Simulation summary

Calculations on the reaction O-H* + Ru(EtCp)2 → O-Ru(EtCp)* + EtCpH (Ru(EtCp)2 = bis(ethylcyclopentadienyl)ruthenium) at a full inhibitor layer of (dimethylamino)trimethylsilane (bound by SiMe3(NMe2) + H* → SiC3H9* + C2H7N; 3.1 per nm²) on hydroxylated monoclinic HfO2(-111) surface with 2.3 terminal and 2.3 bridging OH groups per nm² (in-plane cell area 1.31 nm², pressure of the gas 10 Pa) with transition-state theory on HSE06-D3(BJ)//r²SCAN+rVV10 (remark: not checked against measurements; crowded by its periodic images; from a constrained structure, not a true saddle; the final products' energy is unknown; with estimated vibrations) yield a log10 of the net rate per site in s⁻¹, ignoring competing reactions (150 °C) of -69.4, a log10 of the net rate per site in s⁻¹, ignoring competing reactions (250 °C) of -56.3 and a log10 of the net rate per site in s⁻¹, ignoring competing reactions (350 °C) of -47.5.

Calculations on the reaction O-H* + Ir(MeCp)(chd) → O-Ir(chd)* + MeCpH (Ir(MeCp)(chd) = (1,3-cyclohexadiene)(methylcyclopentadienyl)iridium) on amorphous SiO2 with 4.1 OH per nm² (1.45 nm² cell, gas at 10 Pa) with transition-state theory on r²SCAN+rVV10 (remark: this method missed its lab check on sticking probabilities; a lower path may exist; one patch of a glass that a learned potential made; the slab has a lower form) yield a log10 of the net rate per site in s⁻¹, ignoring competing reactions (150 °C) of -9.2, a log10 of the net rate per site in s⁻¹, ignoring competing reactions (250 °C) of -7.6, a log10 of the net rate per site in s⁻¹, ignoring competing reactions (350 °C) of -6.5 and a log10 of the net rate per site in s⁻¹, ignoring competing reactions (450 °C) of -5.7.

With transition-state theory on rev-vdW-DF2//r²SCAN+rVV10, we obtain for the reaction Hf(OiPr)4 → C12H27HfO4* + H* (by C-H scission; Hf(OiPr)4 = tetraisopropoxohafnium) on bare Cu(111) (1.48 nm² cell, gas at 10 Pa) (remark: this method missed its lab check on sticking probabilities; assumes that the H is carried off) a log10 of the net rate per site in s⁻¹, ignoring competing reactions (150 °C) of 2.3, a log10 of the net rate per site in s⁻¹, ignoring competing reactions (250 °C) of 1.7, a log10 of the net rate per site in s⁻¹, ignoring competing reactions (350 °C) of 0.9 and a log10 of the net rate per site in s⁻¹, ignoring competing reactions (450 °C) of 0.3.

With transition-state theory on optB88-vdW//r²SCAN+rVV10, we obtain for the reaction Ru(tmm)(CO)3 → C7H5O3Ru* + H* (by C-H scission; Ru(tmm)(CO)3 = tricarbonyl(trimethylenemethane)ruthenium) at a full inhibitor layer of hexafluoroacetylacetone (enol) (bound by Hhfac → C5HO2F6* + ½ H2; 2.5 per nm²) on bare Ru(0001) surface (in-plane cell area 1.57 nm², pressure of the gas 10 Pa) (remark: not checked against measurements; assumes that the H is carried off; the inhibitors move aside, over an unknown barrier; with estimated vibrations) a log10 of the net rate per site in s⁻¹, ignoring competing reactions (150 °C) of -12.9, a log10 of the net rate per site in s⁻¹, ignoring competing reactions (250 °C) of -10.7 and a log10 of the net rate per site in s⁻¹, ignoring competing reactions (350 °C) of -9.1.

With transition-state theory on r²SCAN+rVV10, we obtain for the reaction [C2H6N]* + WCl5 → Cl* + [C2H6N]WCl4* at a full inhibitor layer of bis(dimethylamino)dimethylsilane (bound by SiMe2(NMe2)2 → SiC4H12N* + C2H6N*; 1.1 per nm²) on clean TiN(100) (in-plane cell area 1.78 nm², pressure of the gas 10 Pa) (remark: not checked against measurements; from a constrained structure, not a true saddle; in the adsorbed product the ligand only bridges to the surface; its electronic state is in doubt; no saddle was found; other bonds change too; with estimated vibrations) a log10 of the net rate per site in s⁻¹, ignoring competing reactions (250 °C) of 4.1, a log10 of the net rate per site in s⁻¹, ignoring competing reactions (400 °C) of 4.0 and a log10 of the net rate per site in s⁻¹, ignoring competing reactions (550 °C) of 4.0.

With transition-state theory on r²SCAN+rVV10, we obtain for the reaction Hf(NMe2)4 → Hf(NMe2)3* + NMe2* (Hf(NMe2)4 = tetrakis(dimethylamido)hafnium) at a full inhibitor layer of benzoic acid (bound by PhCOOH → C7H5O2* + ½ H2; 2.0 per nm²) on bare W(110) surface (in-plane cell area 1.48 nm², pressure of the gas 10 Pa) (remark: not checked against measurements; the inhibitors move aside, over an unknown barrier; with estimated vibrations) a log10 of the net rate per site in s⁻¹, ignoring competing reactions (150 °C) of -23.6, a log10 of the net rate per site in s⁻¹, ignoring competing reactions (250 °C) of -20.4 and a log10 of the net rate per site in s⁻¹, ignoring competing reactions (350 °C) of -18.2.